Computed values

compound & system & theory & remark & result \\
\hline
clean Ru(0001) & bis(ethylcyclopentadienyl)ruthenium adsorbed on a full inhibitor layer of hexafluoroacetylacetone (enol) (bound by Hhfac → C5HO2F6* + ½ H2; 2.5 per nm²), 1.57 nm² supercell & r2SCAN+rVV10 & - & shortest H–F distance between the molecule and an inhibitor (H in the molecule, F in the inhibitor) 2.51 Å; height of the precursor's Ru relative to the undisturbed layer's topmost non-H atom 1.5 Å; total Bader charge of the adsorbed molecule 0.28 e \\
bare (100) face of TiN & bis(ethylcyclopentadienyl)ruthenium adsorbed on a full inhibitor layer of CF3COOH (bound by CF3COOH → C2O2F3* + ½ H2; 5.6 per nm²), less one molecule per cell,, 1.78 nm² supercell & r2SCAN+rVV10 & - & shortest H–F distance between the molecule and an inhibitor (H in the molecule, F in the inhibitor) 2.39 Å; height of the precursor's Ru relative to the undisturbed layer's topmost non-H atom 2.8 Å; total Bader charge of the adsorbed molecule 0.28 e \\
methylated amorphous SiO2 with 2.8 Si-CH3/nm² and 1.4 OH/nm² (model of SiOCH) & tricarbonyl(trimethylenemethane)ruthenium adsorbed on a full inhibitor layer of (dimethylamino)dimethyl(3,3,3-trifluoropropyl)silane (bound by SiMe2(C2H4CF3)(NMe2) + H* → SiC5H10F3* + C2H7N; 0.7 per nm²), 1.45 nm² supercell & r2SCAN+rVV10 & one patch of a glass that a learned potential made; the slab may have a lower form & shortest H–F distance between the molecule and an inhibitor (H in the molecule, F in the inhibitor) 2.50 Å; height of the precursor's Ru relative to the undisturbed layer's topmost non-H atom 0.2 Å; total Bader charge of the adsorbed molecule 0.00 e \\
clean Cu(111) & (cyclopentadienyl)tris(dimethylamido)hafnium adsorbed on a full inhibitor layer of CF3COOH (bound by CF3COOH → C2O2F3* + ½ H2; 6.1 per nm²), less one molecule per cell,, 1.48 nm² supercell & r2SCAN+rVV10 & the adsorbed precursor is ionized, so this holds only at about one per cell & shortest H–F distance between the molecule and an inhibitor (H in the molecule, F in the inhibitor) 2.47 Å; height of the precursor's Hf relative to the undisturbed layer's topmost non-H atom 3.8 Å; total Bader charge of the adsorbed molecule 0.49 e \\